* non-crystalline Ga-Zn oxide of metal composition Ga:Zn = 1:5, Zn atom (bonded to 4 O; 4.00 Å from the defect) at interstitial H (charge -1; as a hydroxyl; nearest metals Zn at 2.2 Å, Zn at 2.3 Å, Zn at 2.3 Å, Zn at 2.4 Å and Zn at 2.5 Å): HSE06 on r²SCAN geometries (remark: such values missed their lab check; a learned potential made the glass; it may ionize in a larger cell; metals trap two of the electrons, and in HSE06 such forms are almost never as stable as charge +1) C_Q (e²qQ/h) of ⁶⁷Zn -25.6 MHz